First-principles data

When SnSr2S5 in P2_12_12 is calculated with DFT (r2SCAN), the theoretical min. direct gap (incl. SOC) is 1.65 eV.
When NaSbBr2Cl4 in P4_2/m is calculated with r²SCAN+rVV10, the theoretical min. direct gap (incl. SOC) is 2.01 eV.
We ran r²SCAN+rVV10 on InMgLaTe3 in Cmcm and found that its theoretical min. direct gap (incl. SOC) is 1.53 eV.
When CH3NH3SnCl3 in Pm is calculated with r²SCAN+rVV10, the theoretical min. direct gap (incl. SOC) is 2.23 eV.